Simulation summary

| formula | case | theory | remark | result |
|---|---|---|---|---|
| amorphous In2O3 | In atom (bonded to 5 O at 2.08 to 2.18 Å), defect-free, quenched sample 2 | r²SCAN | such values missed their lab check, which had only other elements; a learned potential made the glass | C_Q(¹¹⁵In) 267 MHz; EFG asymmetry parameter η 0.35 |
| amorphous indium gallium oxide with an atomic In:Ga ratio of 3:1 | In atom (bonded to 5 O; 3.66 Å from the defect) at an O vacancy holding one H (charge -1; as H on metal; the missing O was bonded to 1 In and 2 Ga; nearest metals Ga at 1.8 Å, In at 2.0 Å, Ga at 2.7 Å, Ga at 3.0 Å and Ga at 3.5 Å) | HSE06 on r²SCAN geometries | such values missed their lab check, which had only other elements; a learned potential made the glass; it may ionize in a larger cell; metals trap two of the electrons, and in HSE06 such forms are almost never as stable as charge +1 | C_Q(¹¹⁵In) 236 MHz |
| amorphous indium zinc oxide with an atomic In:Zn ratio of 1:1 | In atom (neighbours O at 2.11, 2.15, 2.26 and 2.28 Å; H at 1.76 Å; nearest metal Zn at 3.00 Å; 1.76 Å from the defect) at an O vacancy holding one H (charge +1; as H on metal; the missing O was bonded to 3 In and 1 Zn; nearest metals In at 2.0 Å, In at 2.3 Å, In at 2.5 Å, Zn at 2.6 Å and Zn at 2.6 Å) | r²SCAN | such values missed their lab check, which had only other elements; a learned potential made the glass | C_Q(¹¹⁵In) -259 MHz; EFG asymmetry parameter η 0.51 |
| melt-quenched amorphous InGaZnO₄ (quench rate 3 K/ps) | In atom (bonded to 4 O; 2.58 Å from the defect) at interstitial H (charge -1; as a hydroxyl; nearest metals Ga at 2.5 Å, Zn at 2.5 Å, In at 2.6 Å, In at 2.6 Å and Zn at 3.3 Å) | r²SCAN | such values missed their lab check, which had only other elements; a learned potential made the glass; it may ionize in a larger cell; metals trap two of the electrons, and in HSE06 such forms are almost never as stable as charge +1 | C_Q(¹¹⁵In) -156 MHz; EFG asymmetry parameter η 0.74 |
| amorphous indium zinc oxide with an atomic In:Zn ratio of 1:2 | In atom (bonded to 5 O at 2.11 to 2.25 Å), pristine structure from quench run 1 | r²SCAN | such values missed their lab check, which had only other elements; a learned potential made the glass | C_Q(¹¹⁵In) 257 MHz; EFG asymmetry parameter η 0.66 |
| amorphous oxide with a metal composition of In:Ga:Zn = 4:2:3 | In atom (bonded to 6 O; 3.84 Å from the defect) at interstitial H (charge -1; as H on metal; nearest metals Zn at 1.6 Å, In at 2.1 Å, In at 2.9 Å, In at 3.0 Å and In at 3.1 Å) | r²SCAN | such values missed their lab check, which had only other elements; a learned potential made the glass; usually not the lowest form at this charge | C_Q(¹¹⁵In) -177 MHz; EFG asymmetry parameter η 0.47 |
| amorphous indium gallium oxide with an atomic In:Ga ratio of 1:1 | In atom (bonded to 6 O; 3.18 Å from the defect) at interstitial H (charge -1; as a hydroxyl; nearest metals Ga at 2.5 Å, In at 2.6 Å, In at 2.8 Å, In at 2.9 Å and In at 3.0 Å) | LAK on r²SCAN geometries | such values missed their lab check, which had only other elements; a learned potential made the glass; metals trap two of the electrons, and in HSE06 such forms are almost never as stable as charge +1; includes a lasting rearrangement of the glass; the sign means little, as η is near 1 | C_Q(¹¹⁵In) 205 MHz |
| amorphous oxide with a metal composition of In:Ga:Zn = 2:1:1 | In atom (bonded to 6 O at 2.11 to 2.46 Å), pristine structure from quench run 7 | LAK on r²SCAN geometries | such values missed their lab check, which had only other elements; a learned potential made the glass | C_Q(¹¹⁵In) 165 MHz |
| amorphous oxide with a metal composition of In:Ga:Zn = 1:1:2 | In atom (bonded to 6 O; to 5 O without the defect; 2.55 Å from the defect) at interstitial H (charge -1; as a hydroxyl; nearest metals Zn at 2.3 Å, Zn at 2.4 Å, In at 2.5 Å, Zn at 2.8 Å and Zn at 3.1 Å) | r²SCAN | such values missed their lab check, which had only other elements; a learned potential made the glass; metals trap two of the electrons, and in HSE06 such forms are almost never as stable as charge +1 | C_Q(¹¹⁵In) -128 MHz; EFG asymmetry parameter η 0.73 |
| amorphous oxide with a metal composition of In:Ga:Zn = 5:1:3 | In atom (bonded to 5 O and 1 H; to 6 O without the defect; 1.89 Å from the defect) at an O vacancy holding one H (charge -1; as H on metal; the missing O was bonded to 2 In, 1 Ga and 1 Zn; nearest metals In at 1.8 Å, In at 1.9 Å, In at 2.7 Å, In at 3.3 Å and Ga at 3.6 Å) | r²SCAN | such values missed their lab check, which had only other elements; a learned potential made the glass; it may ionize in a larger cell; metals trap two of the electrons, and in HSE06 such forms are almost never as stable as charge +1 | C_Q(¹¹⁵In) 185 MHz; EFG asymmetry parameter η 0.65 |
| amorphous oxide with a metal composition of In:Ga:Zn = 3:1:2 | In atom (neighbours O at 2.05, 2.09, 2.09 and 2.11 Å; nearest metal Zn at 3.14 Å; 2.36 Å from the defect) at an O vacancy (charge +2; the missing O was bonded to 2 In and 2 Zn; nearest metals Zn at 2.1 Å, In at 2.4 Å, In at 2.5 Å, Zn at 2.5 Å and In at 3.2 Å) | HSE06 on r²SCAN geometries | such values missed their lab check, which had only other elements; a learned potential made the glass; the sign means little, as η is near 1 | C_Q(¹¹⁵In) 179 MHz; EFG asymmetry parameter η 0.86 |
| amorphous oxide with a metal composition of In:Ga:Zn = 2:1:3 | In atom (bonded to 6 O; 3.78 Å from the defect) at interstitial H (charge -1; as a hydroxyl; nearest metals In at 2.5 Å, Zn at 2.7 Å, In at 2.8 Å, In at 2.8 Å and In at 3.1 Å) | LAK on r²SCAN geometries | such values missed their lab check, which had only other elements; a learned potential made the glass; it may ionize in a larger cell; metals trap two of the electrons, and in HSE06 such forms are almost never as stable as charge +1; includes a lasting rearrangement of the glass | C_Q(¹¹⁵In) -173 MHz |
| amorphous In-Ga-Zn oxide (In:Ga:Zn = 3:1:1) | In atom (bonded to 5 O; 3.97 Å from the defect) at an O vacancy holding one H (charge -1; as H on metal; the missing O was bonded to 3 In and 1 Ga; nearest metals Ga at 1.4 Å, In at 2.0 Å, In at 2.5 Å, In at 3.6 Å and Ga at 3.9 Å) | HSE06 on r²SCAN geometries | such values missed their lab check, which had only other elements; a learned potential made the glass; metals trap two of the electrons, and in HSE06 such forms are almost never as stable as charge +1 | C_Q(¹¹⁵In) 161 MHz |
| amorphous oxide with a metal composition of In:Ga:Zn = 1:1:4 | In atom (bonded to 6 O at 2.10 to 2.30 Å), pristine structure from quench run 2 | LAK on r²SCAN geometries | such values missed their lab check, which had only other elements; a learned potential made the glass | C_Q(¹¹⁵In) -163 MHz |
| amorphous indium gallium oxide with an atomic In:Ga ratio of 1:2 | In atom (bonded to 5 O; 3.14 Å from the defect) at an O vacancy holding two H (charge +2; as one H on metal and a hydroxyl; the missing O was bonded to 1 In and 2 Ga; nearest metals Ga at 1.8 Å, In at 2.1 Å, Ga at 2.2 Å, In at 3.3 Å and Ga at 3.6 Å) | r²SCAN | such values missed their lab check, which had only other elements; a learned potential made the glass; the structure isn't a minimum in HSE06 | C_Q(¹¹⁵In) -213 MHz; EFG asymmetry parameter η 0.06 |
| amorphous oxide with a metal composition of In:Ga:Zn = 4:1:1 | In atom (bonded to 5 O at 2.04 to 2.31 Å), pristine structure from quench run 2 | HSE06 on r²SCAN geometries | such values missed their lab check, which had only other elements; a learned potential made the glass | C_Q(¹¹⁵In) -182 MHz |
| amorphous indium gallium oxide with an atomic In:Ga ratio of 1:5 | In atom (bonded to 5 O; 2.83 Å from the defect) at interstitial H (charge -1; as H on metal; nearest metals Ga at 1.7 Å, In at 2.3 Å, Ga at 2.5 Å, In at 2.8 Å and In at 3.1 Å) | LAK on r²SCAN geometries | such values missed their lab check, which had only other elements; a learned potential made the glass; usually not the lowest form at this charge | C_Q(¹¹⁵In) 315 MHz |
| amorphous oxide with a metal composition of In:Ga:Zn = 2:2:1 | In atom (bonded to 6 O at 2.07 to 2.49 Å), pristine structure from quench run 8 | r²SCAN | such values missed their lab check, which had only other elements; a learned potential made the glass | C_Q(¹¹⁵In) -283 MHz; EFG asymmetry parameter η 0.13 |
| amorphous oxide with a metal composition of In:Ga:Zn = 1:3:2 | In atom (bonded to 5 O at 2.08 to 2.16 Å), pristine structure from quench run 4 | LAK on r²SCAN geometries | such values missed their lab check, which had only other elements; a learned potential made the glass | C_Q(¹¹⁵In) 153 MHz |
| amorphous oxide with a metal composition of In:Ga:Zn = 2:3:1 | In atom (bonded to 5 O; to 6 O without the defect; 2.30 Å from the defect) at an O vacancy (charge 0; the missing O was bonded to 1 In and 2 Ga; nearest metals Ga at 1.4 Å, Ga at 1.7 Å, In at 2.3 Å, Ga at 3.5 Å and Zn at 3.6 Å) | HSE06 on r²SCAN geometries | such values missed their lab check, which had only other elements; a learned potential made the glass | C_Q(¹¹⁵In) -213 MHz |
| amorphous In-Ga-Zn oxide (In:Ga:Zn = 10:1:1) | In atom (bonded to 5 O; 3.61 Å from the defect) at an O vacancy (charge 0; the missing O was bonded to 2 In and 1 Ga; nearest metals In at 1.7 Å, In at 1.8 Å, Ga at 2.2 Å, In at 3.6 Å and Zn at 3.8 Å) | r²SCAN | such values missed their lab check, which had only other elements; a learned potential made the glass; it may ionize in a larger cell | C_Q(¹¹⁵In) -129 MHz; EFG asymmetry parameter η 0.50 |
| amorphous indium zinc oxide with an atomic In:Zn ratio of 2:1 | In atom (bonded to 5 O at 2.05 to 2.23 Å), pristine structure from quench run 2 | LAK on r²SCAN geometries | such values missed their lab check, which had only other elements; a learned potential made the glass; the sign means little, as η is near 1 | C_Q(¹¹⁵In) -137 MHz |
| amorphous oxide with a metal composition of In:Ga:Zn = 5:1:6 | In atom (with a share of the trapped electrons; neighbours O at 2.13, 2.17 and 2.25 Å; nearest metal Zn at 2.64 Å; 1.4 Å from the defect) at an O vacancy (charge 0; the missing O was bonded to 2 In and 2 Zn; nearest metals In at 1.4 Å, Zn at 2.2 Å, Zn at 2.6 Å, Zn at 2.6 Å and In at 2.7 Å) | HSE06 on r²SCAN geometries | such values missed their lab check, which had only other elements; a learned potential made the glass; the sign means little, as η is near 1 | C_Q(¹¹⁵In) 263 MHz; EFG asymmetry parameter η 0.97 |
| amorphous oxide with a metal composition of In:Ga:Zn = 1:4:1 | In atom (bonded to 6 O; 2.58 Å from the defect) at an O vacancy holding two H (charge +2; as one H on metal and a hydroxyl; the missing O was bonded to 1 In and 2 Ga; nearest metals Ga at 1.6 Å, Ga at 2.0 Å, In at 2.6 Å, Ga at 3.2 Å and Ga at 3.3 Å) | LAK on r²SCAN geometries | such values missed their lab check, which had only other elements; a learned potential made the glass | C_Q(¹¹⁵In) 229 MHz |